Relaxed structures from a DFT study of a Si vacancy near the interface of ZrO2/SiO2 on Si(001)

They can include metastable forms and reference structures, such as a clean host or a free molecule. Learned potentials proposed many of the starting structures, and made any amorphous part.

A periodic cell (H4O130Si121Zr33, charge -1, net moment 1 μB), relaxed in HSE06:
288
Lattice="10.8885 0 0 0 10.8885 0 1.0815 -0.3679 38.1182" pbc="T T T"
O 2.941 8.336 0.032
O 2.828 2.756 0.177
O 8.285 8.137 0.237
Si 4.005 3.878 0.338
Si 9.431 9.287 0.326
Si 1.962 7.094 0.443
Si 1.574 1.756 0.472
Si 4.056 9.438 0.516
Si 7.47 1.83 0.648
Si 7.168 7.003 0.554
Si 9.132 3.611 0.702
Si 0.19 8.167 1.629
Si 2.797 0.111 1.725
Si 5.631 2.82 1.732
Si 8.444 0.036 1.768
Si 2.998 5.496 1.768
Si 5.591 8.217 1.803
Si 0.079 2.791 1.903
Si 8.254 5.423 1.886
Si 4.229 1.462 3.098
Si 1.531 4.194 3.127
Si 9.715 6.83 3.106
Si 1.5 9.549 3.07
Si 6.99 9.598 3.106
Si 9.752 1.318 3.234
Si 4.305 6.827 3.2
Si 6.865 4.15 3.25
Si 5.593 0.056 4.439
Si 0.221 -0.027 4.539
Si 8.313 2.733 4.48
Si 2.905 2.86 4.519
Si 0.186 5.513 4.502
Si 2.884 8.211 4.469
Si 8.294 8.183 4.486
Si 5.587 5.515 4.651
Si 1.568 1.412 5.822
Si 6.939 1.402 5.824
Si 9.688 4.119 5.818
Si 9.678 9.532 5.825
Si 4.287 9.557 5.833
Si 1.547 6.846 5.865
Si 4.178 4.261 6.032
Si 6.899 6.907 5.995
Si 8.329 0.025 7.143
Si 2.925 0.042 7.159
Si 11.063 2.74 7.162
Si 5.593 2.766 7.187
Si 8.341 5.475 7.205
Si 11.037 8.176 7.16
Si 5.427 8.203 7.429
Si 2.87 5.721 7.484
Si 1.665 9.408 8.445
Si 9.752 1.305 8.493
Si 1.531 4.106 8.513
Si 7.009 4.055 8.534
Si 7.016 9.549 8.506
Si 4.306 1.361 8.551
Si 9.742 6.791 8.563
Si 3.268 7.777 9.28
Si 2.939 2.762 9.846
Si 11.132 10.763 9.809
Si 5.697 -0.004 9.887
Si 8.375 2.648 9.88
Si 5.668 5.383 9.921
Si 11.087 5.406 9.916
Si 8.36 8.163 9.876
Si 1.749 6.788 11.028
Si 4.357 9.314 10.988
Si 1.589 1.301 11.063
Si 9.699 4.03 11.22
Si 7.013 6.768 11.226
Si 7.043 1.306 11.3
Si 4.333 4.042 11.288
Si 9.752 9.476 11.252
Si 3.009 -0.086 12.282
Si 11.091 2.584 12.431
Si 11.218 8.091 12.472
Si 8.357 5.404 12.586
Si 2.983 5.481 12.567
Si 5.684 8.133 12.588
Si 8.365 -0.101 12.683
Si 5.693 2.66 12.667
Si 1.566 3.99 13.686
Si 1.703 9.534 13.711
Si 4.283 1.187 13.851
Si 9.799 1.269 13.925
Si 9.804 6.768 13.877
Si 7.021 4.062 14.033
Si 4.282 6.865 14.03
Si 7.027 9.415 14.12
Si 2.653 2.439 15.022
Si 10.962 5.12 15.04
Si 0.587 0.124 15.123
Si 8.746 2.918 15.188
Si 3.313 8.719 15.201
Si 5.126 10.333 15.205
Si 5.892 5.728 15.304
Si 8.299 7.797 15.427
O 1.58 1.338 15.576
O 9.858 4.04 15.662
O 7.131 6.702 15.734
H 0.845 5.739 16.142
O 3.085 3.231 16.389
O 8.209 2.163 16.544
O 11.244 10.203 16.541
H 5.389 -0.093 16.599
O 5.179 5.398 16.741
O 2.54 8.63 16.689
O 8.949 8.046 16.941
Si 1.327 9.336 17.518
Si 2.621 3.341 17.93
O 6.525 3.539 17.94
Si 7.907 2.705 18.029
O 10.082 5.904 18.036
O 1.112 3.969 18.089
Si 5.35 4.628 18.134
Si 9.827 7.496 18.195
O 11.265 8.232 18.224
O 9.268 3.465 18.516
O 2.665 1.88 18.599
O 3.861 4.163 18.607
Si 10.547 4.479 18.658
O 1.98 10.241 18.701
O 7.517 1.512 19.03
O 5.937 5.541 19.345
Si 2.063 0.733 19.537
O 9.07 7.758 19.647
O 11.45 1.221 19.944
O 6.653 10.115 20.051
O 10.747 4.7 20.245
Si 7.543 0.572 20.324
O 9.123 0.244 20.561
O 2.932 0.58 20.895
Si 6.377 5.188 20.861
Si 10.406 1.017 21.132
O 7.829 4.555 21.154
Si 9.221 7.993 21.247
Zr 5.986 8.813 21.355
O 5.291 4.159 21.52
O 6.352 6.656 21.568
O 7.064 1.241 21.709
O 10.379 8.951 21.673
O 3.269 5.771 21.77
Zr 9.74 4.471 21.856
O 10.048 2.407 21.954
O 4.146 8.246 21.977
O 7.864 8.561 22.048
O 9.338 6.588 22.109
O 2.857 3.166 22.235
Si 3.904 4.376 22.284
O 1.559 7.688 22.264
O 11.076 0.287 22.42
Si 3.029 7.194 22.481
O 5.412 10.275 22.661
Zr 3.13 1.044 22.804
O 11.285 4.802 23.231
Zr 0.7 9.234 23.213
Zr 7.587 6.634 23.384
O 2.599 9.974 23.37
Zr 6.584 0.876 23.604
O 4.872 1.931 23.664
O 1.613 1.832 23.821
O 3.866 4.595 23.939
O 6.474 5.031 23.947
Zr 10.442 1.558 24.045
O 8.86 4.889 24.018
O 8.42 2.01 24.097
O 3.356 7.215 24.146
O 5.894 7.623 24.138
Zr 4.449 9.216 24.232
Zr 1.856 3.842 24.256
Zr 10.424 6.04 24.823
O 11.464 7.85 24.782
O 8.719 7.453 24.862
O 10.646 10.643 24.853
O 6.234 10.179 24.992
Zr 7.519 3.637 25.146
Zr 5.04 5.946 25.107
O 3.715 0.323 25.21
O 11.008 3.079 25.36
O 6.577 1.707 25.617
O 1.378 5.496 25.554
Zr 4.535 2.203 25.817
O 2.716 3.035 26
O 5.595 4.029 26.064
Zr 2.143 7.325 26.144
O 3.711 8.773 26.139
O 6.698 6.298 26.462
O 3.756 6.039 26.641
O 8.609 9.783 26.631
O 9.786 6.026 26.703
Zr 6.817 -0.21 26.87
Zr 8.31 7.599 26.878
Zr 10.529 10.441 26.923
O 1.481 0.8 27.016
O 7.994 3.771 27.046
O 1.292 9.147 27.017
Zr 3.037 10.477 27.042
O 9.94 1.48 27.184
Zr 0.945 2.743 27.27
O 4.718 0.919 27.47
O 6.492 8.87 27.709
Zr 6.507 4.935 28.027
O 9.987 7.965 28.134
O 1.899 6.887 28.194
O 7.265 1.167 28.309
O 10.396 3.95 28.334
O 2.256 3.78 28.461
Zr 8.896 2.513 28.556
O 4.92 3.704 28.616
Zr 3.368 5.486 28.652
O 8.039 6.206 28.675
Zr 9.97 5.901 28.885
O 5.212 6.424 28.994
O 2.806 9.703 29.032
O 10.629 10.356 29.025
Zr 0.839 8.541 29.14
Zr 5.606 1.903 29.365
O 0.886 1.904 29.543
O 7.306 3.483 29.571
Zr 5.781 8.36 29.555
O 5.41 10.533 29.827
O 3.725 1.541 30.044
O 11.05 6.982 30.264
O 9.24 1.872 30.442
Zr 2.338 2.992 30.377
O 2.866 5.13 30.529
O 7.384 8.26 30.564
Zr 3.61 10.393 30.694
Zr 10.883 0.506 30.765
O 9.559 4.653 30.947
O 4.444 8.523 31.084
O 0.922 9.391 31.055
O 5.849 2.522 31.432
Zr 7.922 3.274 31.587
O 1.946 0.897 31.786
O 1.069 3.713 31.873
Si 7.716 8.447 32.134
O 3.527 3.43 32.233
Si 10.589 4.525 32.173
O 7.079 4.961 32.286
O 2.428 7.246 32.449
O 9.181 7.893 32.377
Zr 11.168 7.922 32.354
O 9.88 0.118 32.472
O 7.469 9.987 32.529
Si 4.833 2.63 32.706
Zr 2.531 5.217 32.667
O 7.831 1.742 32.817
O 11.243 5.859 32.791
O 3.194 9.878 32.885
O 6.531 7.619 32.957
Si 8.416 0.281 33.138
O 4.246 1.153 33.064
Si 2.735 0.516 33.178
O 4.752 5.988 33.17
Zr 4.075 8 33.178
O 9.796 3.636 33.303
Si 6.397 5.974 33.31
O 5.422 3.331 34.054
O 11.166 8.748 34.149
O 1.916 0.822 34.499
O 2.441 5.266 34.62
O 7.198 5.867 34.721
O 8.266 0.114 34.758
Si 9.996 3.472 34.964
O 3.415 7.664 35.019
O 11.515 2.91 35.313
O 3.482 2.55 35.533
O 8.795 2.539 35.46
O 9.634 4.941 35.517
O 9.251 7.487 35.459
Si 5.105 2.815 35.591
Si 10.737 8.169 35.594
O 6.203 1.599 35.712
Si 1.955 1.965 35.666
Si 8.481 6.084 35.712
Si 2.443 6.506 35.663
Si 7.814 1.283 35.785
O 11.821 7.02 35.922
O 5.421 3.808 36.84
O 10.789 9.234 36.84
O 1.873 1.261 37.117
O 2.865 5.958 37.125
O 7.849 6.023 37.199
O 8.139 0.849 37.289
H 5.775 9.639 37.414
H 10.655 3.66 37.472

A periodic cell (H4O130Si121Zr33, charge -2), relaxed in HSE06:
288
Lattice="10.8885 0 0 0 10.8885 0 1.0815 -0.3679 38.1182" pbc="T T T"
O 2.938 8.326 0.012
O 2.815 2.759 0.151
O 8.276 8.14 0.21
Si 3.99 3.881 0.342
Si 9.419 9.291 0.33
Si 1.952 7.096 0.449
Si 1.565 1.758 0.472
Si 4.044 9.434 0.51
Si 7.156 7.012 0.555
Si 7.458 1.832 0.652
Si 9.119 3.611 0.696
Si 0.178 8.171 1.63
Si 2.786 0.106 1.715
Si 5.617 2.82 1.731
Si 8.433 0.041 1.774
Si 2.983 5.497 1.774
Si 5.582 8.226 1.807
Si 0.066 2.792 1.899
Si 8.243 5.428 1.876
Si 4.214 1.457 3.09
Si 1.507 4.195 3.131
Si 9.697 6.835 3.101
Si 1.487 9.557 3.069
Si 6.979 9.609 3.116
Si 9.743 1.322 3.241
Si 6.859 4.151 3.244
Si 4.297 6.83 3.2
Si 5.582 0.072 4.449
Si 0.211 -0.022 4.549
Si 8.303 2.739 4.489
Si 2.884 2.846 4.505
Si 0.156 5.519 4.502
Si 2.87 8.217 4.463
Si 8.291 8.195 4.49
Si 5.582 5.511 4.645
Si 1.559 1.411 5.839
Si 6.928 1.421 5.845
Si 9.664 4.128 5.84
Si 1.519 6.852 5.847
Si 9.679 9.534 5.846
Si 4.263 9.576 5.829
Si 4.161 4.237 5.996
Si 6.9 6.91 5.984
Si 2.9 0.031 7.188
Si 8.317 0.029 7.154
Si 5.58 2.795 7.21
Si 11.056 2.753 7.174
Si 8.317 5.492 7.235
Si 11.064 8.201 7.189
Si 2.878 5.719 7.405
Si 5.415 8.205 7.391
Si 9.721 1.336 8.508
Si 1.544 4.127 8.506
Si 1.769 9.317 8.501
Si 7 9.548 8.516
Si 4.301 1.363 8.559
Si 6.877 4.192 8.592
Si 9.751 6.806 8.572
Si 3.637 7.458 9.206
Si 11.155 10.751 9.771
Si 5.691 -0.006 9.909
Si 8.317 2.721 9.872
Si 2.952 2.784 9.855
Si 11.116 5.428 9.927
Si 5.429 5.645 9.914
Si 8.354 8.163 9.892
Si 1.602 1.291 11.044
Si 1.834 6.786 11.01
Si 4.38 9.259 10.985
Si 9.714 4.038 11.205
Si 7.004 6.761 11.244
Si 9.778 9.481 11.24
Si 7.055 1.316 11.295
Si 4.353 4.077 11.297
Si 3.029 -0.107 12.253
Si 11.105 2.579 12.413
Si 0.368 8.079 12.44
Si 8.376 5.407 12.575
Si 2.979 5.464 12.602
Si 5.726 8.16 12.621
Si 8.389 -0.095 12.676
Si 5.702 2.67 12.653
Si 1.558 3.978 13.703
Si 1.716 9.533 13.7
Si 4.285 1.191 13.824
Si 9.818 1.279 13.921
Si 9.82 6.78 13.863
Si 7.036 4.067 14.022
Si 4.301 6.87 14.032
Si 7.055 9.44 14.145
Si 2.657 2.425 15.017
Si 10.956 5.124 15.039
Si 0.601 0.12 15.116
Si 8.754 2.929 15.18
Si 3.333 8.725 15.192
Si 5.135 10.354 15.198
Si 5.917 5.739 15.295
Si 8.316 7.807 15.423
O 1.606 1.315 15.605
O 9.851 4.055 15.69
O 7.152 6.709 15.751
H 0.842 5.741 16.143
O 3.105 3.218 16.39
O 8.213 2.17 16.543
O 11.246 10.194 16.54
H 5.365 -0.057 16.596
O 5.214 5.384 16.742
O 2.559 8.636 16.693
O 8.967 8.044 16.953
Si 1.339 9.333 17.506
Si 2.638 3.338 17.921
Si 7.922 2.697 18.027
O 6.534 3.522 17.993
O 1.126 3.961 18.096
Si 5.363 4.623 18.132
O 10.095 5.902 18.059
Si 9.848 7.496 18.192
O 11.286 8.229 18.236
O 9.281 3.456 18.533
O 2.682 1.886 18.614
O 3.87 4.166 18.61
Si 10.562 4.47 18.651
O 1.982 10.239 18.703
O 7.557 1.489 19.025
O 5.938 5.544 19.352
Si 2.068 0.731 19.527
O 9.092 7.757 19.657
O 0.567 1.223 19.944
O 6.67 10.105 20.057
O 10.761 4.684 20.249
Si 7.559 0.564 20.323
O 9.133 0.231 20.595
O 2.931 0.575 20.895
Si 6.376 5.18 20.859
Si 10.422 1.013 21.136
O 7.83 4.555 21.17
Si 9.228 7.985 21.253
Zr 5.993 8.798 21.343
O 5.291 4.149 21.524
O 6.346 6.644 21.579
O 7.064 1.241 21.703
O 10.37 8.952 21.707
Zr 9.748 4.466 21.846
O 3.27 5.768 21.774
O 10.057 2.399 21.967
O 4.152 8.242 21.992
O 9.35 6.581 22.119
O 7.863 8.541 22.05
O 2.85 3.165 22.235
Si 3.903 4.37 22.282
O 1.562 7.688 22.269
O 11.112 0.29 22.421
Si 3.032 7.189 22.485
O 5.434 10.256 22.657
Zr 3.118 1.042 22.795
O 11.286 4.799 23.235
Zr 0.707 9.234 23.221
Zr 7.588 6.619 23.38
O 2.611 9.971 23.375
Zr 6.585 0.871 23.593
O 4.867 1.916 23.655
O 1.617 1.834 23.835
O 3.868 4.584 23.94
Zr 10.446 1.558 24.044
O 8.86 4.882 24.028
O 6.473 5.018 23.951
O 8.422 2.002 24.099
O 5.897 7.61 24.147
O 3.356 7.205 24.151
Zr 4.459 9.207 24.226
Zr 1.857 3.842 24.26
Zr 10.424 6.038 24.821
O 11.466 7.848 24.789
O 8.717 7.447 24.861
O 10.646 10.64 24.852
O 6.234 10.175 24.992
Zr 7.521 3.63 25.147
Zr 5.041 5.938 25.109
O 3.716 0.321 25.22
O 11.006 3.076 25.364
O 6.574 1.704 25.612
O 1.377 5.493 25.557
Zr 4.532 2.196 25.81
O 2.717 3.035 26.007
O 5.596 4.023 26.07
Zr 2.146 7.323 26.146
O 3.711 8.769 26.138
O 6.697 6.296 26.465
O 3.756 6.034 26.643
O 8.608 9.78 26.631
O 9.785 6.025 26.703
Zr 6.817 -0.209 26.867
Zr 8.31 7.594 26.876
Zr 10.529 10.438 26.924
O 1.48 0.796 27.016
O 7.994 3.768 27.048
O 1.293 9.145 27.019
Zr 3.039 10.474 27.043
O 9.938 1.476 27.185
Zr 0.946 2.739 27.273
O 4.719 0.921 27.473
O 6.485 8.875 27.709
Zr 6.507 4.931 28.028
O 9.987 7.964 28.132
O 1.903 6.888 28.196
O 7.264 1.166 28.308
O 10.396 3.948 28.332
O 2.252 3.78 28.463
Zr 8.896 2.511 28.557
O 4.917 3.709 28.623
Zr 3.37 5.483 28.655
O 8.038 6.205 28.675
Zr 9.969 5.899 28.886
O 5.212 6.425 28.995
O 2.806 9.703 29.036
O 10.627 10.354 29.024
Zr 0.839 8.538 29.142
Zr 5.603 1.902 29.366
O 0.883 1.902 29.54
O 7.305 3.482 29.57
Zr 5.774 8.363 29.555
O 5.41 10.539 29.832
O 3.72 1.543 30.039
O 11.05 6.978 30.26
O 9.24 1.872 30.441
Zr 2.333 2.992 30.378
O 2.863 5.129 30.529
O 7.379 8.26 30.559
Zr 3.61 10.397 30.697
Zr 10.88 0.504 30.766
O 9.555 4.657 30.939
O 4.44 8.526 31.082
O 0.914 9.389 31.055
O 5.842 2.527 31.429
Zr 7.918 3.276 31.59
O 1.941 0.896 31.781
O 1.06 3.713 31.87
Si 7.711 8.444 32.13
O 3.518 3.427 32.233
Si 10.582 4.526 32.17
O 7.07 4.963 32.277
O 2.422 7.246 32.447
O 9.176 7.888 32.367
Zr 11.164 7.924 32.362
O 9.874 0.118 32.469
O 7.466 9.985 32.523
Si 4.827 2.631 32.707
Zr 2.524 5.216 32.672
O 7.822 1.737 32.805
O 11.237 5.859 32.788
O 3.186 9.878 32.883
O 4.241 1.149 33.05
O 6.524 7.618 32.95
Si 8.409 0.28 33.137
Si 2.729 0.517 33.177
O 4.744 5.988 33.165
Zr 4.067 7.999 33.184
O 9.779 3.639 33.295
Si 6.39 5.973 33.308
O 5.416 3.331 34.05
O 11.152 8.756 34.145
O 1.906 0.823 34.492
O 2.436 5.269 34.617
O 7.191 5.867 34.714
O 8.254 0.115 34.753
Si 9.983 3.474 34.962
O 3.405 7.662 35.014
O 11.505 2.913 35.293
O 8.78 2.539 35.443
O 9.24 7.49 35.442
O 3.471 2.553 35.512
O 9.622 4.945 35.507
Si 5.095 2.817 35.594
Si 10.723 8.176 35.596
O 6.191 1.598 35.702
Si 1.945 1.967 35.664
Si 8.47 6.089 35.713
Si 2.431 6.507 35.67
Si 7.803 1.283 35.787
O 11.807 7.021 35.9
O 5.411 3.813 36.835
O 10.781 9.239 36.834
O 1.862 1.264 37.108
O 2.846 5.957 37.125
O 7.833 6.032 37.192
O 8.133 0.85 37.284
H 5.762 9.631 37.403
H 10.635 3.642 37.456

A periodic cell (H4O130Si121Zr33, charge -2), relaxed in HSE06:
288
Lattice="10.8885 0 0 0 10.8885 0 1.0815 -0.3679 38.1182" pbc="T T T"
O 2.902 2.655 0.154
O 8.377 8.057 0.222
Si 9.511 9.217 0.342
Si 4.072 3.783 0.351
Si 2.052 7.003 0.437
Si 1.641 1.669 0.474
Si 4.149 9.329 0.499
Si 7.541 1.753 0.64
Si 7.258 6.929 0.571
Si 9.207 3.526 0.684
Si 0.296 8.094 1.621
Si 2.867 -0.012 1.692
Si 5.702 2.711 1.737
Si 3.068 5.403 1.773
Si 5.681 8.137 1.818
Si 8.512 10.854 1.773
Si 0.146 2.713 1.9
Si 8.364 5.343 1.881
Si 4.31 1.294 3.074
Si 1.602 4.098 3.133
Si 9.862 6.74 3.097
Si 1.581 9.468 3.094
Si 7.08 9.517 3.122
Si 9.822 1.245 3.241
Si 6.952 4.066 3.22
Si 4.381 6.743 3.199
Si 2.961 2.678 4.441
Si 8.456 8.117 4.436
Si 8.382 2.663 4.479
Si 2.966 8.121 4.495
Si 5.659 10.806 4.497
Si 0.32 5.446 4.556
Si 5.676 5.416 4.617
Si 0.289 10.789 4.554
Si 7.017 1.314 5.822
Si 9.771 4.047 5.816
Si 1.644 1.305 5.859
Si 4.255 4.031 5.87
Si 7.092 6.818 5.869
Si 4.361 9.389 5.935
Si 9.791 9.443 5.866
Si 1.723 6.751 5.963
Si 8.389 -0.04 7.15
Si 2.996 -0.058 7.231
Si 0.236 2.691 7.172
Si 5.674 2.701 7.164
Si 8.404 5.401 7.188
Si 0.273 8.099 7.233
Si 3.16 5.446 7.399
Si 5.674 7.95 7.387
Si 9.684 1.377 8.5
Si 1.576 4.107 8.499
Si 6.776 4.294 8.493
Si 7.026 9.526 8.513
Si 4.314 1.384 8.562
Si 9.727 6.795 8.572
Si 1.679 9.407 8.591
Si 4.961 6.16 9.203
Si 11.066 -0.046 9.835
Si 8.222 2.814 9.8
Si 5.681 0.01 9.887
Si 2.937 2.806 9.872
Si 11.102 5.445 9.9
Si 3.156 7.965 9.918
Si 8.334 8.181 9.911
Si 6.703 6.847 10.992
Si 1.507 1.412 11.07
Si 4.293 4.36 11.063
Si 9.602 4.128 11.162
Si 1.558 6.858 11.248
Si 4.304 9.554 11.234
Si 6.971 1.427 11.266
Si 9.665 9.572 11.266
Si 2.896 0.123 12.396
Si 10.984 2.699 12.415
Si 8.145 5.532 12.404
Si 5.573 2.872 12.513
Si 2.914 5.527 12.611
Si 5.663 8.215 12.63
Si 11.045 8.207 12.573
Si 8.281 0.019 12.681
Si 1.45 4.08 13.71
Si 1.611 9.632 13.748
Si 4.224 1.413 13.849
Si 9.573 6.844 13.82
Si 9.732 1.368 13.932
Si 6.934 4.179 13.941
Si 4.213 6.953 14.045
Si 6.96 9.535 14.148
Si 2.565 2.557 15.043
Si 10.792 5.232 14.985
Si 8.63 3.027 15.141
Si 0.521 0.228 15.157
Si 3.255 8.828 15.195
Si 5.042 10.49 15.173
Si 5.82 5.803 15.297
Si 8.182 7.885 15.443
O 1.543 1.416 15.625
O 9.726 4.146 15.667
O 7.006 6.812 15.8
H 0.635 5.925 16.075
O 3.017 3.347 16.41
O 8.056 2.292 16.504
H 5.295 0.038 16.581
O 11.168 10.307 16.584
O 5.154 5.37 16.739
O 2.483 8.723 16.695
O 8.886 8.112 16.951
Si 1.265 9.413 17.517
Si 2.555 3.427 17.941
Si 7.836 2.747 18.024
O 6.426 3.533 18.095
O 1.039 4.036 18.088
O 10.009 5.968 18.064
Si 5.284 4.67 18.161
Si 9.77 7.564 18.19
O 11.208 8.299 18.228
O 9.199 3.514 18.504
O 2.615 1.962 18.609
O 3.781 4.254 18.647
Si 10.473 4.532 18.644
O 1.931 10.299 18.715
O 7.549 1.493 18.993
O 5.88 5.617 19.354
Si 2.026 0.797 19.526
O 9.026 7.819 19.662
O 11.416 1.281 19.954
O 6.644 10.13 20.05
O 10.69 4.724 20.241
Si 7.532 0.592 20.309
O 9.103 0.255 20.597
Si 6.352 5.221 20.848
O 2.907 0.629 20.881
Si 10.386 1.043 21.143
O 7.803 4.585 21.146
Si 9.194 8.022 21.259
Zr 5.976 8.824 21.339
O 5.273 4.183 21.513
O 6.336 6.678 21.585
O 7.033 1.273 21.687
O 10.353 8.969 21.707
O 3.251 5.794 21.769
Zr 9.711 4.49 21.853
O 10.027 2.426 21.977
O 4.14 8.264 22.002
O 9.314 6.61 22.113
O 7.838 8.585 22.071
O 2.84 3.189 22.235
Si 3.889 4.398 22.276
O 1.549 7.713 22.267
O 11.077 0.309 22.42
Si 3.016 7.212 22.487
O 5.406 10.286 22.652
Zr 3.114 1.061 22.784
O 11.273 4.816 23.23
Zr 0.692 9.255 23.221
Zr 7.572 6.645 23.39
O 2.595 9.998 23.369
Zr 6.574 0.889 23.584
O 4.856 1.935 23.662
O 1.608 1.844 23.822
O 3.856 4.613 23.933
O 6.464 5.033 23.946
Zr 10.436 1.571 24.048
O 8.848 4.9 24.023
O 8.411 2.014 24.097
Zr 1.85 3.854 24.249
O 3.342 7.225 24.152
O 5.885 7.625 24.162
Zr 4.446 9.227 24.228
Zr 10.42 6.049 24.818
O 11.46 7.861 24.788
O 10.648 -0.238 24.852
O 8.716 7.459 24.868
O 6.243 10.183 24.977
Zr 7.511 3.641 25.145
Zr 5.035 5.947 25.11
O 3.726 0.314 25.226
O 11.006 3.086 25.362
O 6.569 1.709 25.609
O 1.374 5.503 25.55
Zr 4.531 2.194 25.817
O 2.716 3.039 25.993
O 5.59 4.026 26.065
Zr 2.143 7.327 26.141
O 3.716 8.769 26.143
O 6.706 6.285 26.463
O 3.752 6.036 26.641
O 8.619 9.78 26.632
O 9.787 6.022 26.702
Zr 6.822 -0.216 26.856
Zr 8.313 7.593 26.881
Zr 10.538 10.435 26.922
O 1.494 0.794 27.014
O 7.997 3.759 27.044
O 1.298 9.141 27.022
Zr 3.049 10.467 27.055
O 9.954 1.474 27.18
Zr 0.956 2.737 27.265
O 4.731 0.91 27.475
O 6.503 8.861 27.702
Zr 6.516 4.921 28.029
O 9.99 7.954 28.14
O 1.905 6.88 28.195
O 7.28 1.156 28.298
O 10.406 3.94 28.329
O 2.268 3.771 28.455
Zr 8.908 2.502 28.555
O 4.932 3.687 28.621
Zr 3.374 5.481 28.649
O 8.044 6.192 28.679
Zr 9.977 5.889 28.884
O 5.22 6.411 28.987
O 2.818 9.689 29.041
O 10.642 10.345 29.023
Zr 0.845 8.526 29.143
Zr 5.624 1.888 29.363
O 0.908 1.891 29.54
O 7.322 3.468 29.571
Zr 5.802 8.343 29.554
O 5.434 10.511 29.825
O 3.745 1.518 30.039
O 11.063 6.959 30.26
O 9.26 1.852 30.435
Zr 2.364 2.974 30.368
O 2.89 5.109 30.525
O 7.403 8.224 30.563
Zr 3.638 10.37 30.699
Zr 10.907 0.488 30.763
O 9.58 4.627 30.947
O 4.469 8.498 31.08
O 0.929 9.366 31.055
O 5.872 2.497 31.428
Zr 7.945 3.249 31.591
O 1.968 0.864 31.782
O 1.095 3.686 31.863
Si 7.739 8.417 32.132
O 3.555 3.402 32.228
Si 10.613 4.493 32.171
O 7.109 4.935 32.292
O 2.454 7.216 32.447
O 9.205 7.869 32.375
Zr 11.193 7.894 32.363
O 9.903 0.093 32.462
O 7.491 9.961 32.51
Si 4.857 2.599 32.707
Zr 2.554 5.186 32.666
O 7.852 1.71 32.809
O 11.268 5.828 32.786
O 3.216 9.843 32.881
O 4.269 1.116 33.041
O 6.56 7.592 32.963
Si 8.439 0.25 33.128
Si 2.758 0.481 33.175
O 4.784 5.958 33.172
Zr 4.099 7.965 33.187
O 9.828 3.593 33.297
Si 6.429 5.946 33.322
O 5.453 3.285 34.055
O 11.197 8.709 34.155
O 1.945 0.777 34.498
O 2.474 5.219 34.609
O 8.3 0.068 34.742
O 7.233 5.837 34.728
Si 10.034 3.424 34.963
O 3.443 7.614 35.017
O 11.555 2.862 35.3
O 8.831 2.489 35.446
O 3.52 2.5 35.521
O 9.671 4.896 35.504
O 9.29 7.444 35.456
Si 5.145 2.76 35.597
Si 10.776 8.124 35.605
O 6.243 1.54 35.697
Si 1.994 1.916 35.673
Si 8.522 6.041 35.722
Si 2.477 6.449 35.669
Si 7.855 1.229 35.784
O 11.855 6.963 35.907
O 5.475 3.742 36.845
O 10.852 9.182 36.847
O 1.921 1.202 37.114
O 2.9 5.879 37.114
O 7.909 5.963 37.21
O 8.197 0.78 37.274
H 10.728 3.561 37.448
H 5.873 9.54 37.402
O 4.159 7.827 38.104
